Relaxed structures from a DFT study of interstitial H in amorphous In-Ti oxide (In:Ti = 5:1)

They can include metastable forms and reference structures, such as a clean host or a free molecule. Learned potentials proposed many of the starting structures, and made any amorphous part.

A periodic cell (HIn50O95Ti10, charge +1), relaxed in r2SCAN:
156
Lattice="12.6087 0 0 0 12.6087 0 0 0 12.6087" pbc="T T T"
O 8.541 9.675 0.04
In 4.671 3.657 0.091
O 10.659 0.108 0.317
In 11.913 2.076 0.28
In 2.681 0.67 0.371
O 0.007 4.158 0.354
O 6.643 7.12 0.385
O 1.075 9.777 0.369
O 6.67 3.72 0.697
O 11.41 6.914 0.735
In 3.073 9.957 0.843
In 12.317 11.313 0.757
In 8.631 0.179 1.006
O 6.49 0.354 0.965
O 0.68 0.611 1.036
O 1.863 6.875 1.225
O 3.944 2.007 1.289
O 4.497 5.562 1.389
In 7.966 6.115 1.538
O 11.027 9.836 1.548
O 8.616 2.16 1.585
In 1.607 4.663 1.663
Ti 9.242 9.654 1.711
O 5.568 9.822 1.898
O 9.88 5.189 2.007
O 3.107 11.878 1.974
In 5.199 11.928 2.149
O 11.382 2.16 2.326
In 6.637 2.442 2.392
O 8.805 7.957 2.378
O 8.68 11.341 2.47
Ti 11.348 6.496 2.69
O 2.992 9.346 2.94
O 0.385 10.975 2.949
O 1.643 2.946 2.967
In 9.867 3.328 2.953
O 12.523 5.232 3.04
O 12.584 7.988 3.01
Ti 4.776 5.502 3.122
O 6.691 5.862 3.15
O 5.038 3.653 3.275
In 2.143 7.452 3.265
O 5.536 0.953 3.414
In 0.222 1.208 3.435
In 3.562 2.13 3.402
O 2.719 5.359 3.471
Ti 11.903 9.607 3.546
Ti 5.075 9.215 3.606
O 4.501 7.433 3.798
O 7.91 3.318 3.884
In 2.334 11.162 3.852
O 10.029 9.746 3.983
O 4.654 11.051 4.113
O 2.13 0.652 4.289
O 10.503 6.765 4.293
O 6.728 9.006 4.392
In 8.754 8.019 4.527
In 9.583 11.788 4.46
In 1.1 4.336 4.618
O 11.546 12.553 4.643
O 8.439 0.876 4.74
In 7.1 4.908 4.962
O 12.472 2.612 5.07
O 10.069 3.695 5.159
In 5.429 0.089 5.292
O 2.172 7.427 5.336
O 12.434 9.507 5.298
O 5.112 5.29 5.354
O 4.253 1.87 5.552
Ti 8.688 2.453 5.553
O 8.373 6.232 5.819
O 1.846 11.197 5.998
O 0.096 5.523 6.087
In 10.551 5.638 6.141
In 4.145 7.09 6.062
O 4.296 9.294 6.07
O 2.166 3.435 6.2
In 12.297 11.393 6.327
In 2.435 0.924 6.412
In 4.229 3.75 6.445
In 6.612 9.543 6.437
O 6.835 11.681 6.371
O 7.314 3.283 6.516
In 0.538 7.767 6.514
O 8.535 8.721 6.53
Ti 11.725 2.194 6.616
O 10.008 11.329 6.565
O 9.883 1.783 6.882
O 4.081 12.082 6.887
O 0.14 0.735 7.141
Ti 3.096 10.231 7.08
O 11.172 7.677 7.168
O 5.948 7.628 7.349
O 3.425 5.577 7.385
In 1.35 4.674 7.747
In 10.078 9.469 7.705
O 1.94 8.913 7.776
In 8.038 6.852 7.876
In 9.359 0.087 7.993
O 12.11 3.368 7.98
O 9.792 5.504 8.129
O 11.932 10.33 8.198
In 5.81 11.886 8.248
O 2.396 1.641 8.311
O 5.023 3.356 8.413
O 0.79 6.603 8.529
O 6.786 10.05 8.534
O 7.445 0.867 8.623
In 7.127 3.443 8.589
O 4.059 10.302 8.735
O 6.773 5.522 9.08
In 5.259 8.634 9.139
In 4.327 5.306 9.249
In 11.189 6.836 9.177
O 9.261 8.16 9.242
O 1.309 11.664 9.212
O 10.81 1.016 9.366
In 0.684 1.056 9.389
O 3.666 7.35 9.537
O 9.353 11.123 9.461
H 7.651 0.968 9.577
O 2.458 4.14 9.559
Ti 1.875 7.824 9.576
O 4.799 0.154 9.758
In 3.79 2.106 9.757
In 10.735 3.233 9.778
Ti 0.169 10.234 9.843
O 8.59 3.169 9.937
O 12.309 8.365 10.291
In 8.088 9.704 10.331
In 3.106 11.468 10.266
O 1.923 9.498 10.376
O 11.574 5.186 10.48
O 6.668 8.11 10.54
O 0.021 2.497 10.748
O 2.375 0.949 10.948
In 10.172 12.4 10.925
In 1.046 4.446 11.086
O 11.941 11.183 11.147
O 5.321 2.283 11.214
O 4.933 5.372 11.24
In 6.936 6.124 11.162
O 1.657 6.677 11.165
O 6.461 10.738 11.278
In 5.968 0.165 11.55
O 8.206 0.723 11.516
O 10.286 3.063 11.985
In 8.194 2.963 12.053
O 8.598 5.306 12.139
O 3.892 11.576 12.193
In 3.5 6.573 12.397
O 4.124 8.553 12.37
O 2.68 4.356 12.482
In 10.706 5.13 12.476
In 0.406 7.887 12.48
In 6.193 9.081 12.584

A periodic cell (HIn50O95Ti10, charge +1), relaxed in HSE06:
156
Lattice="12.6087 0 0 0 12.6087 0 0 0 12.6087" pbc="T T T"
In 4.645 3.63 0.084
O 8.567 9.706 0.052
O 10.641 0.11 0.305
In 11.897 2.064 0.307
In 2.666 0.641 0.352
O 12.607 4.147 0.357
O 6.674 7.153 0.375
O 1.051 9.758 0.35
O 6.631 3.646 0.675
O 11.415 6.896 0.74
In 12.297 11.298 0.748
In 3.034 9.943 0.842
In 8.621 0.186 1.013
O 6.477 0.311 0.965
O 0.666 0.582 0.975
O 1.848 6.864 1.226
O 3.88 2.001 1.282
O 4.503 5.561 1.384
In 7.981 6.17 1.549
O 8.596 2.157 1.593
O 11.024 9.839 1.569
In 1.591 4.657 1.669
Ti 9.242 9.681 1.705
O 5.574 9.816 1.908
O 9.876 5.201 2.013
O 3.103 11.861 1.965
In 5.182 11.914 2.15
O 11.371 2.159 2.352
In 6.619 2.446 2.404
O 8.785 8.002 2.39
O 8.717 11.362 2.475
Ti 11.359 6.493 2.691
In 9.831 3.331 2.931
O 2.992 9.334 2.937
O 0.4 10.928 2.938
O 1.617 2.955 3.002
O 12.581 7.979 3.016
O 12.521 5.237 3.05
Ti 4.775 5.485 3.102
O 6.685 5.815 3.117
O 4.998 3.642 3.245
In 2.146 7.444 3.26
O 5.518 0.944 3.406
In 3.539 2.124 3.393
O 2.715 5.356 3.45
In 0.203 1.262 3.505
Ti 11.914 9.599 3.548
Ti 5.071 9.203 3.593
O 4.511 7.421 3.786
In 2.324 11.159 3.837
O 7.876 3.297 3.896
O 10.055 9.769 4.006
O 4.637 11.034 4.102
O 2.12 0.649 4.29
O 10.501 6.787 4.27
O 6.706 9.005 4.389
In 8.77 8.06 4.527
In 9.628 11.806 4.466
In 1.097 4.358 4.633
O 11.599 12.521 4.647
O 8.535 0.908 4.764
In 7.115 4.92 4.951
O 12.447 2.637 5.14
O 10.025 3.76 5.102
In 5.396 0.07 5.274
O 5.121 5.262 5.343
O 2.172 7.384 5.327
O 12.456 9.506 5.292
O 4.24 1.868 5.553
Ti 8.736 2.488 5.558
O 8.361 6.273 5.79
In 4.154 7.068 6.039
O 1.869 11.19 5.997
O 0.078 5.527 6.095
In 10.544 5.67 6.11
O 4.286 9.269 6.069
O 2.166 3.479 6.207
In 12.323 11.375 6.339
O 6.806 11.669 6.335
In 2.46 0.883 6.413
In 6.612 9.542 6.422
O 7.383 3.326 6.533
In 4.224 3.748 6.455
In 0.549 7.772 6.504
O 8.545 8.755 6.52
O 10.038 11.351 6.581
Ti 11.789 2.175 6.701
O 9.95 1.823 6.883
O 4.091 12.066 6.888
Ti 3.105 10.201 7.069
O 0.189 0.711 7.17
O 11.19 7.706 7.169
O 5.96 7.633 7.327
O 3.452 5.58 7.39
In 1.349 4.696 7.747
In 10.088 9.484 7.707
O 1.947 8.908 7.753
In 8.053 6.887 7.855
In 9.392 0.113 7.992
O 12.155 3.351 8.043
O 9.794 5.554 8.085
O 11.941 10.337 8.218
In 5.83 11.885 8.222
O 2.452 1.632 8.298
O 5.052 3.389 8.422
O 0.793 6.611 8.522
O 6.762 10.046 8.52
O 7.465 0.838 8.572
In 7.163 3.539 8.579
O 4.044 10.282 8.721
O 6.821 5.573 9.092
In 5.254 8.612 9.104
In 11.195 6.833 9.157
O 9.249 8.185 9.224
In 4.276 5.299 9.273
O 1.278 11.684 9.312
O 10.78 1.02 9.39
In 0.767 1.09 9.428
H 7.649 0.989 9.517
O 3.651 7.354 9.529
O 9.326 11.136 9.46
O 2.423 4.155 9.556
Ti 1.865 7.819 9.578
In 3.857 2.068 9.73
O 4.836 0.115 9.758
In 10.743 3.198 9.823
O 8.587 3.167 9.94
Ti 0.149 10.225 9.865
In 3.118 11.448 10.249
O 12.306 8.347 10.282
O 1.901 9.482 10.348
In 8.064 9.71 10.312
O 11.552 5.176 10.481
O 6.64 8.128 10.537
O 0.021 2.478 10.776
O 2.432 0.981 10.934
In 10.154 12.382 10.928
In 1.035 4.434 11.097
O 5.31 2.257 11.218
O 4.931 5.373 11.237
In 6.928 6.146 11.168
O 1.657 6.68 11.162
O 11.878 11.118 11.16
O 6.47 10.736 11.302
In 6.001 0.164 11.547
O 8.196 0.73 11.534
O 10.276 3.065 12.01
In 8.185 2.961 12.055
O 8.573 5.303 12.164
O 3.831 11.536 12.179
In 3.486 6.56 12.411
O 4.106 8.532 12.413
O 2.67 4.368 12.492
In 10.69 5.129 12.476
In 0.401 7.867 12.477
In 6.16 9.088 12.579

A periodic cell (HIn50O95Ti10, charge -1), relaxed in r2SCAN:
156
Lattice="12.6087 0 0 0 12.6087 0 0 0 12.6087" pbc="T T T"
In 4.704 3.673 0.123
O 8.57 9.668 0.053
In 11.933 2.089 0.238
O 10.71 0.121 0.318
In 2.807 0.742 0.3
O 0.005 4.166 0.347
O 6.618 7 0.307
O 1.105 9.786 0.358
O 11.446 6.943 0.733
In 12.392 11.359 0.732
In 3.11 9.984 0.806
O 6.519 0.34 0.931
O 6.657 3.763 0.873
In 8.662 0.184 1.025
O 0.753 0.666 1.006
O 1.875 6.882 1.213
O 3.903 2.08 1.403
O 4.481 5.552 1.428
In 7.963 6.113 1.536
O 11.045 9.912 1.547
O 8.646 2.163 1.646
In 1.62 4.668 1.668
Ti 9.262 9.677 1.719
O 5.596 9.796 1.87
O 3.144 11.899 1.934
O 9.92 5.208 2.048
In 5.235 11.928 2.113
O 11.398 2.186 2.291
O 8.818 7.971 2.369
In 6.658 2.473 2.501
O 8.67 11.352 2.488
Ti 11.358 6.529 2.682
O 3.012 9.359 2.908
O 0.441 11.012 2.907
O 1.629 2.979 2.988
In 9.922 3.359 3.01
O 12.55 5.282 3.038
O 12.594 8.046 2.996
Ti 4.79 5.515 3.158
O 6.702 5.893 3.178
In 2.15 7.471 3.247
O 5.57 0.945 3.405
In 0.241 1.207 3.386
O 5.046 3.675 3.401
In 3.547 2.158 3.452
O 2.723 5.382 3.484
Ti 11.924 9.669 3.522
Ti 5.091 9.217 3.582
O 4.503 7.444 3.795
In 2.376 11.182 3.824
O 7.958 3.378 3.923
O 10.043 9.776 3.985
O 4.673 11.061 4.073
O 2.139 0.663 4.279
O 10.537 6.819 4.294
O 6.735 9.004 4.372
In 8.77 8.05 4.523
In 9.554 11.815 4.504
In 1.108 4.361 4.622
O 11.553 12.517 4.574
O 8.453 0.943 4.722
O 12.47 2.621 5.009
In 7.112 4.945 5.009
O 10.103 3.748 5.199
In 5.451 0.082 5.269
O 2.179 7.449 5.318
O 12.474 9.556 5.267
O 5.127 5.334 5.394
O 4.266 1.856 5.559
Ti 8.716 2.493 5.604
O 8.402 6.282 5.805
O 4.277 9.329 6.021
O 1.882 11.234 5.989
O 0.118 5.556 6.086
In 10.574 5.703 6.146
In 4.142 7.124 6.078
O 2.194 3.45 6.18
In 12.302 11.419 6.312
O 6.896 11.645 6.252
In 2.458 0.889 6.417
In 6.6 9.562 6.426
In 4.262 3.749 6.451
In 0.558 7.809 6.499
O 8.54 8.762 6.522
Ti 11.778 2.22 6.584
O 7.362 3.341 6.551
O 10.015 11.4 6.598
O 9.975 1.763 6.828
O 4.152 12.085 6.893
O 0.175 0.744 7.082
O 11.204 7.746 7.146
Ti 3.13 10.257 7.089
O 5.931 7.705 7.318
O 3.436 5.587 7.383
In 1.398 4.696 7.745
In 10.072 9.528 7.7
O 1.96 8.914 7.76
O 12.199 3.39 7.936
In 8.033 6.877 7.871
In 9.301 0.173 8.043
O 9.828 5.626 8.126
O 11.949 10.338 8.179
In 5.982 12.036 8.193
O 2.357 1.63 8.303
O 7.431 1.003 8.421
O 4.999 3.292 8.415
O 0.816 6.627 8.524
O 6.81 10.116 8.525
In 7.161 3.206 8.69
O 4.075 10.267 8.724
O 6.72 5.553 8.896
H 9.21 3.196 9.033
O 1.384 11.598 9.079
In 4.432 5.289 9.206
In 11.223 6.896 9.168
O 9.295 8.212 9.226
In 5.323 8.659 9.168
In 0.658 0.971 9.38
O 10.927 0.956 9.355
O 3.716 7.35 9.498
Ti 1.948 7.827 9.547
O 9.356 11.146 9.475
O 2.49 4.147 9.552
O 4.852 0.152 9.712
In 10.868 3.244 9.724
In 3.731 2.088 9.752
Ti 0.218 10.243 9.806
In 3.156 11.462 10.226
O 12.301 8.405 10.306
In 8.107 9.686 10.324
O 1.956 9.487 10.371
O 11.634 5.222 10.47
O 6.745 8.011 10.507
O 0.074 2.519 10.728
O 7.108 3.656 10.675
O 2.278 0.81 10.898
In 10.194 12.406 10.928
In 1.087 4.477 11.077
In 6.974 5.87 11.074
O 1.689 6.696 11.149
O 12.036 11.255 11.102
O 4.879 5.363 11.24
O 6.473 10.673 11.284
In 6.043 0.144 11.492
O 4.838 2.004 11.502
O 8.274 0.727 11.57
O 10.273 3.06 11.873
In 8.209 2.975 12.225
O 8.699 5.376 12.222
O 3.932 11.57 12.16
In 3.526 6.565 12.396
In 0.436 7.904 12.449
O 4.141 8.545 12.354
O 2.676 4.349 12.5
In 10.749 5.15 12.464
In 6.231 8.975 12.558

A periodic cell (HIn50O95Ti10, charge -1), relaxed in HSE06:
156
Lattice="12.6087 0 0 0 12.6087 0 0 0 12.6087" pbc="T T T"
In 4.666 3.637 0.108
O 8.587 9.718 0.077
O 10.678 0.124 0.318
In 2.733 0.673 0.308
In 11.905 2.083 0.275
O 6.64 7.037 0.291
O 1.069 9.763 0.346
O -0.001 4.156 0.353
In 12.347 11.328 0.74
O 6.608 3.678 0.83
O 11.456 6.921 0.754
In 3.061 9.951 0.807
O 6.505 0.272 0.919
In 8.641 0.189 1.032
O 0.706 0.625 0.978
O 1.865 6.87 1.209
O 3.838 2.037 1.349
O 4.486 5.555 1.417
In 7.982 6.191 1.541
O 8.62 2.163 1.648
O 11.036 9.897 1.583
In 1.602 4.665 1.675
Ti 9.252 9.709 1.722
O 5.592 9.783 1.877
O 3.131 11.866 1.934
O 9.918 5.224 2.071
In 5.209 11.907 2.103
O 11.382 2.188 2.326
O 8.784 8.023 2.39
In 6.638 2.485 2.509
O 8.709 11.379 2.503
Ti 11.369 6.516 2.691
O 3.009 9.34 2.911
O 0.443 10.952 2.91
O 1.61 2.979 3.011
In 9.874 3.363 2.987
O 12.595 8.027 3.016
O 12.55 5.279 3.056
Ti 4.791 5.497 3.128
O 6.699 5.835 3.137
In 2.152 7.457 3.24
O 4.992 3.656 3.345
O 5.553 0.935 3.38
In 3.525 2.136 3.414
In 0.218 1.255 3.458
O 2.718 5.375 3.46
Ti 11.93 9.645 3.537
Ti 5.085 9.204 3.569
O 4.52 7.428 3.779
In 2.358 11.169 3.818
O 7.919 3.355 3.937
O 10.067 9.8 4.02
O 4.655 11.047 4.057
O 2.129 0.651 4.275
O 10.532 6.844 4.28
O 6.712 9.014 4.37
In 8.782 8.093 4.529
In 9.609 11.835 4.514
In 1.111 4.38 4.638
O 11.608 12.498 4.595
O 8.565 0.98 4.741
In 7.134 4.959 4.996
O 12.457 2.648 5.079
O 10.058 3.814 5.144
In 5.417 0.064 5.239
O 2.184 7.401 5.308
O 12.492 9.549 5.277
O 5.141 5.299 5.369
O 4.249 1.852 5.54
Ti 8.772 2.53 5.611
O 8.386 6.324 5.787
In 4.158 7.101 6.048
O 4.271 9.307 6.009
O 1.904 11.224 5.998
O 0.103 5.553 6.1
In 10.569 5.736 6.125
O 2.197 3.492 6.191
O 6.877 11.664 6.221
In 12.326 11.394 6.334
In 2.491 0.847 6.417
In 4.256 3.743 6.442
In 6.604 9.583 6.41
In 0.572 7.8 6.491
O 8.543 8.802 6.51
O 7.432 3.378 6.566
O 10.045 11.422 6.621
Ti 11.851 2.197 6.663
O 10.041 1.815 6.842
O 4.172 12.068 6.888
O 0.22 0.71 7.105
Ti 3.143 10.219 7.074
O 11.223 7.763 7.15
O 5.938 7.725 7.287
O 3.472 5.59 7.383
O 1.975 8.897 7.728
In 10.08 9.533 7.695
In 1.418 4.715 7.754
In 8.027 6.897 7.858
In 9.345 0.211 8.048
O 12.271 3.358 8
O 9.823 5.672 8.093
O 11.951 10.329 8.211
In 6.011 12.072 8.164
O 2.407 1.595 8.296
O 7.464 1.024 8.395
O 5.019 3.303 8.395
O 0.822 6.63 8.523
O 6.769 10.139 8.505
In 7.173 3.222 8.668
O 4.033 10.243 8.716
O 6.699 5.614 8.903
H 9.287 3.207 9.002
In 5.313 8.649 9.125
In 4.446 5.293 9.208
In 11.224 6.89 9.156
O 9.262 8.242 9.2
O 1.322 11.621 9.213
O 10.938 0.944 9.384
In 0.708 1.012 9.41
O 3.712 7.351 9.492
Ti 1.954 7.813 9.54
O 9.313 11.18 9.478
O 2.489 4.151 9.555
O 4.875 0.118 9.708
In 3.783 2.075 9.735
In 10.885 3.229 9.767
Ti 0.174 10.219 9.851
In 3.156 11.465 10.206
O 12.257 8.379 10.324
O 1.912 9.454 10.341
In 8.07 9.708 10.292
O 11.629 5.219 10.479
O 6.713 8.047 10.5
O 7.255 3.734 10.614
O 0.073 2.507 10.765
O 2.346 0.877 10.897
In 10.177 12.396 10.937
In 1.088 4.462 11.084
In 6.978 5.892 11.078
O 1.691 6.693 11.14
O 11.948 11.17 11.145
O 4.886 5.354 11.238
O 6.474 10.687 11.301
O 4.979 2.057 11.413
In 6.071 0.16 11.479
O 8.262 0.748 11.581
O 10.263 3.069 11.908
O 3.838 11.524 12.149
In 8.19 2.967 12.22
O 8.694 5.41 12.265
In 3.518 6.546 12.395
In 0.427 7.877 12.44
O 4.118 8.523 12.387
O 2.666 4.359 12.512
In 10.74 5.15 12.469
In 6.192 8.99 12.542

A periodic cell (HIn50O95Ti10, charge +1), relaxed in r2SCAN:
156
Lattice="12.6087 0 0 0 12.6087 0 0 0 12.6087" pbc="T T T"
In 4.667 3.663 0.083
O 8.531 9.716 0.099
O 10.578 0.098 0.309
In 11.926 2.107 0.293
In 2.674 0.678 0.367
O 0.022 4.176 0.37
O 6.658 7.131 0.377
O 1.102 9.781 0.382
O 6.658 3.765 0.708
O 11.432 6.949 0.757
In 12.337 11.307 0.788
O 6.587 0.283 0.893
In 3.1 9.967 0.853
O 0.66 0.612 1.011
In 8.673 0.2 1.164
O 1.877 6.892 1.231
O 3.967 1.993 1.282
O 4.501 5.577 1.396
O 8.608 2.204 1.562
In 7.979 6.155 1.556
O 11.022 9.883 1.599
In 1.621 4.684 1.676
Ti 9.237 9.676 1.76
O 5.569 9.835 1.901
O 9.896 5.217 2.015
O 3.131 11.895 1.963
In 5.236 11.948 2.117
O 11.354 2.118 2.338
In 6.648 2.525 2.423
O 8.821 7.975 2.413
O 8.656 11.333 2.575
Ti 11.365 6.53 2.712
O 1.634 2.947 2.961
In 9.898 3.365 2.971
O 12.592 8.023 3.045
O 3.001 9.365 2.954
O 0.413 11.005 2.956
O 12.529 5.251 3.053
Ti 4.782 5.527 3.128
O 6.698 5.869 3.156
O 5.024 3.668 3.287
In 2.154 7.468 3.273
O 5.593 0.969 3.367
In 3.561 2.133 3.388
In 0.208 1.201 3.472
O 2.721 5.367 3.478
Ti 5.087 9.23 3.623
Ti 11.921 9.648 3.587
O 4.504 7.445 3.79
O 7.939 3.375 3.879
In 2.362 11.184 3.857
O 10.057 9.755 4.049
O 4.671 11.083 4.092
O 2.138 0.665 4.284
O 10.515 6.777 4.312
O 6.734 8.998 4.398
In 1.107 4.337 4.627
In 8.775 8.037 4.566
In 9.562 11.785 4.566
O 8.499 0.943 4.695
O 11.555 12.518 4.668
In 7.118 4.943 4.988
O 12.471 2.614 5.085
O 10.088 3.745 5.161
In 5.486 0.101 5.255
O 2.188 7.429 5.342
O 12.483 9.542 5.326
O 5.124 5.313 5.353
O 4.281 1.868 5.518
Ti 8.721 2.496 5.565
O 8.392 6.256 5.853
O 4.326 9.301 6.038
O 1.881 11.249 6.031
O 0.12 5.529 6.104
In 4.159 7.102 6.076
O 2.189 3.438 6.196
In 10.575 5.664 6.166
O 6.919 11.674 6.281
In 2.488 0.907 6.41
In 4.253 3.752 6.424
In 12.313 11.41 6.381
O 7.334 3.315 6.508
In 0.559 7.78 6.522
In 6.62 9.561 6.45
O 8.541 8.747 6.553
O 10.016 11.38 6.648
Ti 11.745 2.207 6.652
O 9.907 1.82 6.892
O 4.167 12.091 6.872
Ti 3.139 10.24 7.076
O 0.138 0.745 7.175
O 11.191 7.698 7.177
O 3.452 5.577 7.391
O 5.962 7.644 7.379
In 10.079 9.489 7.726
In 1.389 4.682 7.755
O 1.976 8.912 7.759
In 8.032 6.814 7.919
In 9.254 0.16 8.032
O 12.141 3.38 8.012
O 9.832 5.519 8.156
O 11.949 10.31 8.231
In 5.924 12.034 8.206
O 2.4 1.632 8.301
O 5.016 3.324 8.39
O 0.815 6.614 8.539
O 6.773 10.125 8.531
O 7.401 0.969 8.568
In 7.115 3.21 8.61
O 4.039 10.304 8.726
O 6.769 5.449 9.089
In 4.414 5.303 9.227
In 11.21 6.856 9.19
In 5.271 8.683 9.15
O 1.294 11.677 9.238
O 9.261 8.169 9.253
O 10.779 1.043 9.392
In 0.691 1.079 9.393
O 3.705 7.349 9.529
O 9.352 11.142 9.487
O 2.49 4.144 9.568
Ti 1.926 7.817 9.564
O 4.774 0.156 9.724
In 3.779 2.123 9.751
In 10.74 3.266 9.796
Ti 0.192 10.22 9.868
O 8.607 3.26 9.982
In 3.111 11.483 10.245
O 12.301 8.372 10.328
In 8.079 9.719 10.316
H 8.041 1.077 10.379
O 1.941 9.492 10.369
O 11.601 5.208 10.503
O 6.685 8.113 10.527
O 0.023 2.511 10.763
O 2.371 0.967 10.949
In 10.255 12.352 10.916
In 1.067 4.457 11.088
O 5.309 2.285 11.213
O 4.939 5.379 11.248
In 6.945 6.124 11.151
O 1.687 6.687 11.164
O 11.985 11.174 11.2
O 8.141 0.834 11.332
O 6.465 10.738 11.274
In 5.904 0.153 11.521
O 10.302 3.095 12.021
In 8.215 3.087 12.09
O 8.62 5.349 12.161
O 3.909 11.6 12.178
In 3.52 6.587 12.397
O 4.143 8.57 12.365
O 2.684 4.359 12.495
In 10.737 5.168 12.495
In 0.433 7.895 12.474
In 6.216 9.094 12.595

A periodic cell (HIn50O95Ti10, charge +1), relaxed in HSE06:
156
Lattice="12.6087 0 0 0 12.6087 0 0 0 12.6087" pbc="T T T"
In 4.641 3.636 0.073
O 8.482 9.793 0.244
O 10.536 0.093 0.303
In 2.66 0.649 0.338
In 11.917 2.094 0.319
O 0.023 4.162 0.371
O 6.716 7.168 0.354
O 1.088 9.76 0.364
O 6.62 3.684 0.685
O 11.44 6.929 0.766
In 3.08 9.948 0.837
In 12.317 11.281 0.782
O 6.575 0.208 0.871
O 0.642 0.572 0.92
In 8.645 0.177 1.174
O 1.872 6.885 1.227
O 3.894 1.988 1.276
O 4.515 5.587 1.388
O 8.586 2.181 1.576
In 8.001 6.207 1.568
O 11.012 9.897 1.637
In 1.608 4.68 1.681
Ti 9.23 9.715 1.841
O 5.566 9.83 1.907
O 3.126 11.87 1.935
O 9.899 5.221 2.024
In 5.215 11.936 2.109
O 11.361 2.124 2.364
In 6.636 2.542 2.442
O 8.812 7.996 2.453
O 8.685 11.384 2.647
Ti 11.375 6.525 2.719
In 9.864 3.355 2.948
O 3 9.354 2.945
O 1.61 2.958 3
O 0.424 10.963 2.95
O 12.536 5.263 3.064
Ti 4.783 5.518 3.104
O 6.696 5.826 3.122
O 12.588 8.016 3.052
O 5.587 0.962 3.344
O 4.988 3.661 3.256
In 2.158 7.462 3.261
In 3.539 2.135 3.376
O 2.722 5.366 3.451
In 0.191 1.262 3.559
Ti 5.077 9.22 3.603
Ti 11.932 9.64 3.591
O 4.513 7.434 3.771
In 2.352 11.182 3.831
O 7.92 3.365 3.892
O 10.079 9.772 4.072
O 4.646 11.072 4.075
O 2.134 0.66 4.282
O 10.524 6.79 4.304
O 6.705 9.001 4.387
In 1.111 4.365 4.643
In 8.793 8.06 4.58
In 9.609 11.814 4.59
O 8.598 0.991 4.742
O 11.607 12.5 4.686
In 7.133 4.961 4.974
O 10.065 3.802 5.111
In 5.464 0.083 5.219
O 12.467 2.642 5.167
O 5.134 5.292 5.335
O 2.189 7.382 5.326
O 12.496 9.544 5.328
O 4.276 1.867 5.506
Ti 8.773 2.543 5.581
O 8.382 6.291 5.837
O 4.316 9.274 6.036
O 1.902 11.248 6.036
O 0.111 5.53 6.118
In 10.575 5.687 6.146
In 4.165 7.081 6.051
O 2.204 3.488 6.201
O 6.903 11.676 6.234
In 2.531 0.862 6.404
In 4.26 3.749 6.424
In 6.611 9.569 6.422
In 12.338 11.398 6.398
O 7.395 3.37 6.519
In 0.57 7.778 6.505
O 8.543 8.792 6.532
Ti 11.802 2.2 6.74
O 10.041 11.409 6.669
O 9.964 1.886 6.92
O 4.191 12.075 6.859
Ti 3.139 10.204 7.064
O 0.152 0.72 7.224
O 11.214 7.714 7.175
O 3.492 5.579 7.398
O 5.975 7.65 7.362
O 1.981 8.895 7.725
In 10.098 9.491 7.699
In 1.408 4.698 7.76
In 8.029 6.829 7.906
In 9.289 0.203 8.034
O 12.192 3.37 8.079
O 9.83 5.571 8.123
In 5.955 12.079 8.156
O 2.436 1.604 8.279
O 11.953 10.307 8.252
O 5.043 3.333 8.386
O 7.421 0.999 8.502
O 0.821 6.61 8.538
O 6.709 10.144 8.489
In 7.151 3.247 8.597
O 3.992 10.276 8.712
O 6.791 5.463 9.1
In 5.244 8.665 9.112
In 4.413 5.293 9.24
In 11.222 6.843 9.171
O 9.232 8.204 9.209
O 1.247 11.685 9.35
O 10.751 1.045 9.432
In 0.749 1.1 9.423
O 3.689 7.341 9.522
O 9.31 11.174 9.479
O 2.485 4.143 9.567
Ti 1.918 7.799 9.566
O 4.802 0.126 9.701
In 3.818 2.1 9.719
In 10.754 3.232 9.849
Ti 0.162 10.196 9.894
O 8.619 3.259 9.994
In 8.012 9.737 10.2
In 3.117 11.477 10.219
O 12.284 8.341 10.325
O 1.908 9.464 10.339
H 8.047 1.128 10.381
O 11.586 5.195 10.509
O 6.661 8.121 10.496
O 0.029 2.494 10.788
O 2.416 0.991 10.927
In 10.233 12.325 10.924
In 1.07 4.44 11.096
O 5.269 2.253 11.217
O 4.944 5.38 11.249
In 6.944 6.141 11.153
O 1.689 6.686 11.161
O 11.902 11.086 11.22
O 8.099 0.861 11.323
O 6.484 10.73 11.262
In 5.912 0.141 11.504
In 8.213 3.081 12.102
O 10.299 3.092 12.056
O 3.875 11.572 12.148
O 8.602 5.334 12.186
In 3.518 6.582 12.403
O 4.158 8.554 12.397
O 2.68 4.376 12.507
In 10.731 5.163 12.501
In 0.43 7.873 12.472
In 6.234 9.118 12.599
